First-principles data

Hf3Zr2S4Se6 (No. 8), 2D form, 2 layers by EV93 → computed minimum direct band gap 0.861 eV
PbSnSSe(0 1 0) slab (No. 8), 12.6 Å film by HSE06 → computed minimum direct band gap 1.844 eV
BeGeN2, (110) thin film, about 7 Å thick (on the ordered crystal's own axes), with Mg for the outermost Be by HISS+SOC → computed minimum direct band gap 3.201 eV
SiGe (No. 91) by r2SCAN → computed minimum direct band gap 0.641 eV